Simulation summary

HgPt6Fe (space group P4/mmm) was studied in rSCAN (remark: doubtful: it includes the strain energy of another functional's geometry), where its enthalpy of formation equals -0.14 eV/atom.